According to PBEsol, CaNaP (space group P$\bar{6}$2m) has a Debye characteristic temperature from elastic data of 440.7 K. At the HISS level, RhAuS$_{2}$ (space group R$\bar{3}$m) shows a Debye characteristic temperature from elastic data of 287.4 K.